Computed values

a mean-field microkinetic model on r2SCAN+rVV10//rev-vdW-DF2 (worse than guessing on published processes) predicts that thermal ALD of iridium on Ir(211) from (1,5-cyclooctadiene)(cyclopentadienyl)iridium and NH3 (doses: 10 Pa for 2 s then 100 Pa for 10 s, with 5 s purges, cod: 1,5-cyclooctadiene) (remark: this model missed its lab check; every site acts as a step edge in the model; the model has no sink for the precursor's carbon, so any that stays limits growth; self-limited growth) has a net Ir GPC at 400 °C of 1.3 atoms/nm².